{"formula": "Mn-doped 4H-SiC (P6₃mc, 1.3×10²¹ cm⁻³, 2.78% of Si sites substituted)", "case": "neutral dopant in a periodic supercell, quasi-cubic site with 4 C neighbors, undoped r2SCAN lattice parameters, 3m site symmetry, without SOC", "xc": "HSE06 on r²SCAN geometries", "remark": "not checked against measurements; another form is close in energy, and other methods may prefer it", "computed mean energy of the minority-spin Mn d level in the gap (above the valence band edge) [eV]": 3.26, "computed bottom of the minority-spin Mn d level in the gap (above the valence band edge) [eV]": 3.26, "computed top of the minority-spin Mn d level in the gap (above the valence band edge) [eV]": 3.26, "filling of the minority-spin Mn d level in the gap [%]": 0.0, "share on Mn of the minority-spin Mn d level in the gap [%]": 38}